Computed values

[optB88-vdW//r²SCAN+rVV10] amorphous SiO2 with 4.1×10¹⁴ OH/cm², reaction [C11H19O2]* + Ru(EtCp)2 → EtCp* + [C11H19O2]Ru(EtCp) (Ru(EtCp)2 = bis(ethylcyclopentadienyl)ruthenium) at a full inhibitor layer of 2,2,6,6-tetramethyl-3,5-heptanedione (enol) (bound by Hthd + OH* → C11H19O2* + H2O; 1.4 per nm²), A = 1.45 nm² per cell (remark: not checked against measurements; a structure isn't fully relaxed; from a constrained structure, not a true saddle; one patch of a glass that a learned potential made; the reference layer relaxed to a lower form; the slab has a lower form): apparent barrier (transition state vs. separated reactants) = 6.74 eV, activation barrier relative to the adsorbed state = 7.93 eV